At the MACE-MPA-0 (machine-learned potential) level, CoRbO₆I [No. 149] shows a G_Hill of 20.86 GPa, an E_VRH of 53.41 GPa, an elastic stiffness c11 of 136.5 GPa, an elastic stiffness c12 of 55.76 GPa, an elastic stiffness c13 of 17.43 GPa and an elastic stiffness c33 of 28.63 GPa.

According to MS2, Nb₃B₄ [No. 71] ((010) biaxial strain, ε = +0.8%) has a D(E) averaged from about 0.2 eV below to about 0.2 eV above EF of 0.291 states/eV per atom.

At the HSE06 level, ordered Mg₀.₅Zn₀.₅Se [No. 122] shows a theoretical energy band gap of 3.06 eV.

According to r²SCAN, alpha-Al₄SiC₄ (under an applied pressure of 1.5 GPa) has a reciprocal of the direction-averaged inverse hole effective mass of 1.077 m_0.

At the r²SCAN level, WBi₆O₁₂ [No. 148] shows a formation energy from the elements of -1.57 eV per atom.

According to MACE-MPA-0 (machine-learned potential), AlFeLa₂O₆ [No. 12] ((001) biaxial strain, ε = +2%) has a volume per atom of 12.2 Å³/atom.

According to HSE06+D3, Nb2Re2S7Te [Pm] (+1% uniaxial strain along [010]) has a volume per atom of 19.1 Å³/atom.

According to PBEsol, ordered Mg₀.₅Cd₀.₅S₀.₇₅Te₀.₂₅ [No. 160] has an average electron effective mass of 0.16 m_0.

At the PET-OMAD-S (machine-learned potential) level, Sr3In2Ge4 [C2/m] shows a lowest optical phonon frequency at Γ (imaginary shown as negative) of 56.22 cm^-1.

At the MACE-MPA-0+D3(BJ) (machine-learned potential) level, AlSc₃In₂N₆ [No. 6] shows a bulk modulus B of 207 GPa.

At the PBEsol level, TaSrSbO₆ [No. 149] shows a volume per atom of 14.5 Å³/atom.

According to HSE06, Al8N2P4SbAs [Amm2] has a theoretical energy band gap of 0.00 eV.

At the PBEsol level, ordered Zn₀.₅Cd₀.₅S₀.₂₅Se₀.₂₅Te₀.₅ [No. 38] ((001) biaxial strain, ε = -2.4%) shows a distance from sulfur to the furthest atom in its first coordination sphere of 2.540 Å and a strain perpendicular to the (001) plane of 3.029 %.

According to r²SCAN+rVV10, Au₃Mg₂Ba [No. 123] (remark: doubtful) has a D(E) averaged from about 0.2 eV below to about 0.2 eV above EF of 0.399 states/eV per atom.

According to rev-vdW-DF2, MnGeO₂ [No. 36] (remark: doubtful) has a reciprocal of the direction-averaged inverse hole effective mass of 1.690 m_0.

According to r²SCAN+rVV10, Ga₂Mn₂S₅ [No. 194] (remark: not the ground state) has a volume per atom of 20.0 Å³/atom.

At the HSE06 level, GaAlBAs3 [Cm] shows a theoretical minimum direct band gap of 1.744 eV and a reciprocal of the direction-averaged inverse hole effective mass of 0.209 m_0.

At the LDA level, WSe3 [C2/m] shows a D(E) averaged from about 0.4 eV below to about 0.4 eV above EF of 0.552 states/eV per atom.

According to PBEsol, Zn₃Cd₃SSe₅ [No. 156] (remark: doubtful) has a mean high-frequency relative permittivity of 7.976 and a zero-frequency electronic refractive index (directional average) of 2.824.

At the LDA level, TaC₂ [No. 191] shows a theoretical energy band gap of 0.00 eV.

According to LDA, CoRhMo₂ [No. 123] has an elastic stiffness c33 of 505.4 GPa, an elastic stiffness c44 of 198.9 GPa, a νH of 0.293, a longitudinal wave velocity of the polycrystalline aggregate of 6.821 km/s, a vt (polycrystal) of 3.693 km/s and a Debye temperature (elastic) of 519.7 K.

According to HSE06, ordered Zr₀.₅Ti₀.₅GeSe [No. 99] has a theoretical energy band gap of 0.00 eV.

According to PBEsol, Ag7Cu2 [I4/mmm] has a formation energy from the elements of 0.04 eV per atom.

At the MACE-MPA-0 (machine-learned potential) level, Zr6GeBi2 [P-62m] (P-62m order with 50% unlike pairs) shows a volume per atom of 22.6 Å³/atom.